When a two-dimensional crystal of Ge$_2$SnF$_8$ in C2/m (3L) is calculated with DFT-HSE06, the IP is 7.81 eV.

We ran HISS on MgMnBi$_2$S$_4$Br$_2$ (100) in C2/m (12.5-Å-thick slab) (remark: not the ground state) and found that its IP is 5.56 eV.

When Be$_2$HgZn$_3$S$_6$ (100) in C2 (5.6-Å-thick slab) is calculated with sX-LDA, the IP is 6.81 eV.

When a two-dimensional crystal of PtTeSe$_4$ in P-1 (1L nanosheet) is calculated with TM, the IP is 5.25 eV.

When NaRhS$_2$ (11-20) in P-3m1 (9.0-Å-thick slab) is calculated with rSCAN, the IP is 4.87 eV.

When a slab cut parallel to the (101) plane of Ra$_2$TeH$_2$ (approximately 8 Å thick, indexed in the ordered unit cell, with I on the outermost H sites) is calculated with DFT-r2SCAN, the IP is 4.26 eV.

When a slab cut parallel to the (110) plane of ZrTiO$_4$ (approximately 7 Å in thickness, {100}-oriented in the parent tetragonal frame, sulfur in place of the outermost oxygen) is calculated with MS-B86bl, the IP is 6.83 eV.

When a slab cut parallel to the (11-20) plane of LiSn$_3$BiTe$_5$ (approximately 9 Å thick, indexed in the ordered unit cell, with Pb on the outermost Sn sites) is calculated with PBEsol+D3(BJ), the IP is 4.23 eV.

When S substituting for Se in a sheet of Si2Se (1 in 16) is calculated with DFT (LDA), the IP is 4.90 eV.

When BZrN$_2$Cl (100) in I-4m2 (5.9-Å-thick slab) is calculated with HSE06@PBE, the IP is 6.83 eV.

We ran r²SCAN+rVV10 on Rb$_3$CoH$_6$ (110) in Fm-3m (6.0-Å-thick slab) and found that its IP is 2.33 eV.

We ran r²SCAN+rVV10 on a two-dimensional crystal of o-SiP$_2$ in Pnma (1L nanosheet) and found that its IP is 5.91 eV.

When a slab cut parallel to the (11-20) plane of Y$_2$CF$_2$ (approximately 7 Å thick, indexed in the ordered unit cell, with Sc on the outermost Y sites) is calculated with HSEsol, the IP is 4.30 eV.

We ran DFT-HSE06 on Sr$_4$GaBi (001) in C2/c (12.3-Å-thick slab) and found that its IP is 2.62 eV.

When a sheet of TaMo3ReS10 in Cm (1 layer) is calculated with vdW-DF-cx, the IP is 5.26 eV.

When RbSrSb (100) in P4/nmm (8.4-Å-thick slab) is calculated with DFT-PBEsol, the IP is 3.27 eV.